Calculated properties

Ba₂Ga₃Sn intermetallic (space group Pmm2) by hybrid DFT (HSE06) => density of states N(E) averaged over approximately EF ± 0.2 eV 0.359 states/eV per atom